Task: estimate the DFT-r2SCAN result for ordered Mg0.5Cd0.5SiP2 (I-4).
Answer: static dielectric constant 11.0

Task: estimate the DFT-PBEsol result for zirconium germanate (I41/a) (+4.5% (001) biaxial strain, out-of-plane dimension fixed).
Answer: static dielectric constant 22.9